## IrCo3Si4 (space group No. 146), uniaxial [0001] strain of -1%
rVV10 results
calculated band gap: 0.00 eV

## Bi4SSe2Te3, sheet
revPBE+D3(BJ) results
calculated band gap: 0.99 eV

## Sn2CGe (space group No. 115)
DFT-PBEsol results
lowest optical phonon at the zone centre (negative if imaginary): 68.14 cm⁻¹

## Sc2H3P3O9 (space group No. 176), -0.75% (0001) biaxial strain
DFT-PBE results
strain normal to the (0001) plane: 0.161 %